First-principles data

Ba2ScTaO6 (space group P4/mmm) (P4/mmm order with 33% unlike pairs) was studied in GGA-PBEsol, where its volume equals 13.8 Å³ per atom. Within GGA-PBEsol, B2 RuAl (space group Pm-3m) (-1% biaxial strain in the (001) plane) is found to have a density of 8.145 g/cm³, a mean distance to the nearest neighbour of 2.569 Å, a shortest distance from Al to its first shell of neighbours of 2.569 Å, a longest distance from Al to its first shell of neighbours of 2.569 Å and a strain normal to the (001) plane of 1.022 %. Experimentally, unstrained RuAl (B2, Pm-3m) has a density of 7.95 g/cm³. Within GGA-PBE, YScO3 (space group P6_3/mmc) (+2.4% (10-10) biaxial strain, out-of-plane dimension fixed) is found to have a calculated band gap of 3.17 eV. In experiments on YScO3 (amorphous), the band gap is 6.0 eV (film). Tl2Fe2O3 (space group P2_1/c) was studied in PBE+U, where its net magnetic moment equals 0.00 μB per atom.